Calculated properties

Within ωB97M-V/SMD//B3LYP-D4 with 12 explicit outer waters, [WOCl(OH)₃(H₂O)]- in aqueous media (octahedral, S = 1/2) is found to have a total IAO charge on the outer water molecules of -0.21 e.